harmonic transition-state theory on r2SCAN+rVV10//rev-vdW-DF2 gives detachment of C<sub>2</sub>H<sub>4</sub> from surface-bound Ir(C<sub>2</sub>H<sub>4</sub>), with both C<sub>2</sub>H<sub>4</sub> and Ir staying adsorbed, on Ir(111) (remark: the same calculation in rev-vdW-DF2 missed its lab check on barriers) a log10 of the forward rate constant in s⁻¹ (200 °C) of 0.4, a log10 of the forward rate constant in s⁻¹ (300 °C) of 2.4, a log10 of the forward rate constant in s⁻¹ (400 °C) of 3.8 and a log10 of the backward rate constant in s⁻¹ (300 °C, per site at unit coverages) of 9.7.
transition-state theory on ωB97M(2)//PBE0-D3(BJ) gives the gas-phase reaction Sn(NMe2)4 + H2S → Sn(NMe2)3(SH) + HNMe2 (remark: not checked against measurements; the reactants first form a complex; the barrier from the reactants' complex may be much higher) a log10 of the rate per molecule in s⁻¹ under 100 Pa of the co-reactant (200 °C) of 3.2, a log10 of the rate per molecule in s⁻¹ under 100 Pa of the co-reactant (300 °C) of 3.2 and a log10 of the rate per molecule in s⁻¹ under 100 Pa of the co-reactant (400 °C) of 3.2.
r2SCAN on r2SCAN+rVV10 geometries predicts that a C atom (in C4H11O2Si; bonded to 2 H, C and Si) of the adsorbed product of the step O-Si(nPr)(OMe)2* + H2O → O-Si(nPr)(OH)(OMe)* + MeOH (earlier: Si(nPr)(OMe)3 binds at O-H and loses OMe as MeOH) on α-cristobalite SiO<sub>2</sub> (101) with silanol number α<sub>OH</sub> = 4.9 nm⁻² (single silanols) (θ = 0.61 nm⁻²) (remark: the product may have lower forms) has a Bader charge of C (ground state) of -0.69 e, a Bader charge of C (with the core hole, counting its charge) of -1.38 e and an adsorbate's gain of Bader electrons with the core hole (which overstates the charge transfer) of 0.09.
r2SCAN+rVV10 predicts that Hf<sub>0.5</sub>Zr<sub>0.5</sub>O<sub>2</sub> in the antipolar Pbca phase with Al substituting on 6.25% of cation sites and O-site vacancies on 1.56% (compensating) plus 3.12% (uncompensated) of O sites (fully relaxed Hf<sub>15</sub>Zr<sub>15</sub>Al<sub>2</sub>O<sub>61</sub> supercell, one special quasi-random structure) (remark: some Bader basins have no nucleus) has a mean Bader charge of Al of 2.59 e, a mean Bader charge of Hf of 2.69 e, a mean Bader charge of Zr of 2.57 e and a mean Bader charge of O of -1.37 e.
r2SCAN-D4//ωB97X-D3(BJ) predicts that the gas-phase oxidative addition Rh(acac)(cod) + NH3 → RhH(acac)(NH2)(cod) (acac: acetylacetonate, cod: 1,5-cyclooctadiene) (remark: the same calculation in ωB97M-V missed its lab check on activation energies) has an activation enthalpy at 298 K (from separated reactants, singlet path) of 138.6 kJ/mol.
r2SCAN-D4//PBE0-D3(BJ) predicts that the gas-phase reaction SiCl3(hmds) → SiCl3 + hmds (hmds: bis(trimethylsilyl)amido) (remark: not checked against measurements) has a bond dissociation enthalpy at 298 K of 429.9 kJ/mol.
ωB97M-V/SMD//B3LYP-D4 with no outer waters gives the aqueous [In(C<sub>2</sub>O<sub>4</sub>)(OH)(H<sub>2</sub>O)<sub>3</sub>] complex (octahedral, singlet, ligand bound by 2 carboxyl O; ligand, in any protonation state: oxalate) an intrinsic atomic orbital charge on In of 1.63 e, an intrinsic atomic orbital charge on the oxalate ligand of -1.51 e, an intrinsic atomic orbital charge on the hydroxide ligand of -0.61 e, a mean intrinsic atomic orbital charge per water ligand of 0.16 e and an intrinsic atomic orbital charge on the most positive H of 0.440 e.
detailed balance with unit sticking on optB88-vdW//rev-vdW-DF2 gives CH3CHCH2 adsorbed on Rh(211) (remark: the same calculation in rev-vdW-DF2 missed its lab check on binding energies) a log10 of the desorption rate constant in s⁻¹ (200 °C) of 0.1, a log10 of the desorption rate constant in s⁻¹ (300 °C) of 3.0 and a log10 of the desorption rate constant in s⁻¹ (400 °C) of 5.0.
r2SCAN+rVV10//rev-vdW-DF2 predicts that WOCl(ads) → WO(ads) + Cl(ads) on Si-terminated tetragonal WSi<sub>2</sub>(112) (remark: the same calculation in rev-vdW-DF2 missed its lab check) has an activation barrier from the adsorbed reactant of 0.59 eV.
r2SCAN ΔSCF on r2SCAN+rVV10 geometries gives a surface Mo atom (bonded to 10 Mo, and to N of the adsorbate; 0.1 Å above the adsorbate-free surface's top heavy atom; one of 2 alike) beside intact adsorbed NH2 on clean Mo(110) (θ = 0.89 nm⁻²) a core-level Mo 3d5/2 binding energy (from the Fermi level, calibrated to one measured line) of 227.83 eV, a core-level Mo 3d5/2 binding-energy shift (relative to the substrate's own line) of -0.07 eV, an initial-state part of the Mo 3d5/2 shift (relative to the substrate's own line) of 0.05 eV and a final-state (screening) part of the Mo 3d5/2 shift (relative to the substrate's own line) of -0.12 eV.
r²SCAN predicts that Mg-doped wurtzite ZnO with Mg on 25% of cation sites, confined to alternate (0001) planes (fully relaxed Zn<sub>36</sub>Mg<sub>12</sub>O<sub>48</sub> supercell) (remark: not checked against measurements) has a lattice constant a of 3.246 Å and a lattice constant c of 5.178 Å.
r2SCAN+rVV10 gives a slab model of the monoclinic HfO<sub>2</sub> (101) surface (P21/c, free-standing, 12 cation layers) (zero adsorbate coverage) (remark: this method missed its lab check) a change from the bulk in the spacing between cation layers 1 and 2 (counted from the surface, mean of both faces) of -26.8 %, a change from the bulk in the spacing between cation layers 2 and 3 (counted from the surface, mean of both faces) of 17.2 %, a change from the bulk in the spacing between cation layers 3 and 4 (counted from the surface, mean of both faces) of -3.6 %, a change from the bulk in the spacing between cation layers 4 and 5 (counted from the surface, mean of both faces) of 1.8 %, a change from the bulk in the spacing between cation layers 5 and 6 (counted from the surface, mean of both faces) of -0.2 % and a change from the bulk in the spacing between cation layers 6 and 7 (counted from the surface, mean of both faces) of 0.7 %.
PBE0-D3(BJ)/SMD//B3LYP-D4 predicts that the hydrolysis of the Si–C bond in Si(OH)<sub>3</sub>-CH<sub>2</sub>SiH<sub>3</sub> (a cluster model of SiC or SiCO) by water in aqueous solution (microsolvated by 3 additional waters, in pure water, associative channel) (remark: this method missed its lab check) has a Gibbs energy barrier at 25 °C (largest rise from the reactants or any minimum reached first) of 175.5 kJ/mol and a log10 of the Eyring rate per bond in s⁻¹ (25 °C, in pure water) of -18.0.
HISS + transition-state theory with a kT/h prefactor gives a silicon dangling bond with three silicon back bonds near the interface of HfO<sub>2</sub> on SiO<sub>2</sub>/Si(001) (0.6 Å into the Si from interface 4, the lower (001) face of Si against SiO2, total charge 0, reaction: Si• + HF → Si-F + H) (remark: one path at one site in one model; the released atom ends up bonded, not free; the reactants have a lower arrangement; not checked against measurements) a log10 of the zero-point-corrected forward rate per second (at 125 °C) of -4.7 and a log10 of the zero-point-corrected forward rate per second (at 400 °C) of 2.7.
r²SCAN predicts that the H-N interstitial pair in Cu (Fm-3m) (108-site supercell, pair separation 3.57 Å, 1 common host neighbor, H coordinated by 6 Cu and N by 6 Cu) has a change in the relaxation volume on pairing of 0.2 Å³, a largest displacement of a host atom of 0.14 Å, a Bader charge of H of -0.27 e, a shortest H-Cu distance of 1.68 Å, a Bader charge of N of -1.21 e and a shortest N-Cu distance of 1.90 Å.
ωB97M-V//ωB97X-D3(BJ) gives gaseous Si(NHtBu) (name: (tert-butylamido)silicon) (remark: not checked against measurements; a ground state's spin is unsure; the ion is at best metastable) an adiabatic electron affinity of -0.02 eV and an anion vertical detachment energy of 0.22 eV.